We ran DFT-r2SCAN on TmAu3Al7 (space group No. 167) and found that its occupation n_5d per Tm atom is 2.2, its normalized first moment of the occupied Tm 5d projected density of states about EF is -2.58 eV, its occupation n_5d per Au atom is 9.5, its normalized first moment of the occupied Au 5d projected density of states about EF is -6.21 eV, its occupation n_3p per Al atom is 2.3 and its normalized first moment of the occupied Al 3p projected density of states about EF is -3.91 eV.
When LaAuO2 (space group P63/mmc) is calculated with DFT-r2SCAN, the occupation n_5d per La atom is 1.1, the occupied La 5d band center relative to the valence band maximum is -2.82 eV, the occupation n_4f per La atom is 0.2, the occupied La 4f band center relative to the valence band maximum is -1.61 eV, the occupation n_5d per Au atom is 9.4 and the occupied Au 5d band center relative to the valence band maximum is -2.21 eV.
We ran r2SCAN+rVV10 on Ba6Se3SBr2 (space group No. 12) and found that its occupation n_4p per Br atom is 5.8 and its normalized first moment of the occupied Br 4p projected density of states about EF is -6.33 eV.
We ran DFT-r2SCAN on Y2ScRuGa3Ge2 (space group No. 38) and found that its occupation n_4s per Ga atom is 1.1, its normalized first moment of the occupied Ga 4s projected density of states about EF is -6.78 eV, its occupation n_4p per Ga atom is 2.2, its normalized first moment of the occupied Ga 4p projected density of states about EF is -3.39 eV, its occupation n_4s per Ge atom is 1.3 and its normalized first moment of the occupied Ge 4s projected density of states about EF is -8.90 eV.
We ran DFT-r2SCAN on Y2ScGa2 (space group No. 127) and found that its occupation n_4p per Ga atom is 2.6 and its normalized first moment of the occupied Ga 4p projected density of states about EF is -1.45 eV.
When SrLa2Sn2 (space group P4/mbm) is calculated with DFT-r2SCAN, the occupation n_5d per La atom is 2.2, the normalized first moment of the occupied La 5d projected density of states about EF is -1.65 eV, the occupation n_4f per La atom is 0.1, the normalized first moment of the occupied La 4f projected density of states about EF is -0.95 eV, the occupation n_5s per Sn atom is 1.5 and the normalized first moment of the occupied Sn 5s projected density of states about EF is -6.84 eV.
When Ce2Br5F2 (space group Cmmm) is calculated with r2SCAN+U, the occupation n_2p per F atom is 5.4 and the normalized first moment of the occupied F 2p projected density of states about EF is -4.94 eV.
We ran DFT-r2SCAN on Cu3Au2Zn4 (space group C2/m) and found that its occupation n_3d per Cu atom is 9.8, its normalized first moment of the occupied Cu 3d projected density of states about EF is -3.11 eV, its occupation n_5d per Au atom is 9.8, its normalized first moment of the occupied Au 5d projected density of states about EF is -5.46 eV, its occupation n_3d per Zn atom is 10 and its normalized first moment of the occupied Zn 3d projected density of states about EF is -7.87 eV.
When SrCoNiAs2 (space group No. 119) is calculated with DFT-r2SCAN, the occupation n_4p per As atom is 4.1 and the normalized first moment of the occupied As 4p projected density of states about EF is -3.90 eV.
When Mn3NiIr12 (space group No. 123) is calculated with DFT-r2SCAN, the occupation n_3d per Mn atom is 5.6, the normalized first moment of the occupied Mn 3d projected density of states about EF is -2.95 eV, the occupation n_3d per Ni atom is 8.7, the normalized first moment of the occupied Ni 3d projected density of states about EF is -2.60 eV, the occupation n_5d per Ir atom is 7.9 and the normalized first moment of the occupied Ir 5d projected density of states about EF is -3.61 eV.
We ran r2SCAN+rVV10 on C18H16N14O2Zn (space group P-1) and found that its occupation n_2p per N atom is 3.4, its occupied N 2p band center relative to the valence band maximum is -4.30 eV, its occupation n_1s per H atom is 0.6 and its occupied H 1s band center relative to the valence band maximum is -6.36 eV.
We ran DFT-r2SCAN on Mn2CrSe4 (space group No. 2) and found that its occupation n_3d per Mn atom is 5.3, its normalized first moment of the occupied Mn 3d projected density of states about EF is -3.33 eV, its occupation n_3d per Cr atom is 4.8, its normalized first moment of the occupied Cr 3d projected density of states about EF is -2.60 eV, its occupation n_4p per Se atom is 4.7 and its normalized first moment of the occupied Se 4p projected density of states about EF is -3.30 eV.